Calculated properties

Hf3FeRh2(110) surface (space group P4/mmm, No. 123), 8.8 Å thin film; r²SCAN (remark: doubtful); mean density of states in a window of roughly ±0.2 eV centred on EF 0.541 states/eV per atom; maximum atom-resolved spin moment 1.951 Bohr magnetons
In2PAs(11-20) surface (space group P-6m2, No. 187), 5.8 Å thin film; PBEsol+D3(BJ) (remark: doubtful); mean density of states in a window of roughly ±0.2 eV centred on EF 0.471 states/eV per atom
MoPd8 (space group I4/mmm, No. 139); PBEsol; mean density of states in a window of roughly ±0.2 eV centred on EF 0.884 states/eV per atom; G_VRH 78.77 GPa; modulus of elasticity (Hill average) 210.9 GPa; elastic stiffness coefficient c11 342.6 GPa; elastic stiffness coefficient c12 126.6 GPa; elastic stiffness coefficient c13 185.6 GPa
MgLaPd (space group P-62m, No. 189); r2SCAN+SOC; mean density of states in a window of roughly ±0.2 eV centred on EF 0.704 states/eV per atom
Pu(100) surface (space group Fddd, No. 70), 9.6 Å thin film; r2SCAN+SOC; mean density of states in a window of roughly ±0.2 eV centred on EF 2.384 states/eV per atom
GdPtSi, (110)-oriented film, ca. 7 Å thick, outermost platinum exchanged for gold; HSE06; mean density of states in a window of roughly ±0.2 eV centred on EF 0.471 states/eV per atom; spin polarisation near the Fermi level 7.61 %; maximum atom-resolved spin moment 7.180 Bohr magnetons
Ta4GaAlC2 (space group P-6m2); r2SCAN+D3(BJ)-ATM; mean density of states in a window of roughly ±0.2 eV centred on EF 0.321 states/eV per atom
Ba3CaMg2 (space group P4/mmm); TM; mean density of states in a window of roughly ±0.2 eV centred on EF 1.152 states/eV per atom